Simulation summary

According to r²SCAN+rVV10, orthorhombic Ba₂OBr₂ (Ibam) has a mean Bader basin volume (Ba) of 27.8 Å³, a mean Bader basin volume (O) of 16.1 Å³ and a mean Bader basin volume (Br) of 41.5 Å³. At the r2SCAN meta-GGA level, HfTiRh (P4/nmm) shows a mean Bader basin volume (Hf) of 16.1 Å³, a mean Bader basin volume (Ti) of 12.3 Å³ and a mean Bader basin volume (Rh) of 21.6 Å³. At the r2SCAN meta-GGA level, Mg6NiRh5 (Immm) shows a mean Bader basin volume (Mg) of 5.2 Å³, a mean Bader basin volume (Ni) of 19.8 Å³ and a mean Bader basin volume (Rh) of 24.9 Å³. At the r2SCAN meta-GGA level, monoclinic Ca₃Ag₃Zn (C2/m) shows a mean Bader basin volume (Ca) of 16.1 Å³, a mean Bader basin volume (Ag) of 34.7 Å³ and a mean Bader basin volume (Zn) of 22.3 Å³.